At the hybrid DFT (HSE06) level, the (100) surface of K3H2F (Immm) (3.9 Å film) shows a theoretical minimum vertical band gap of 3.875 eV.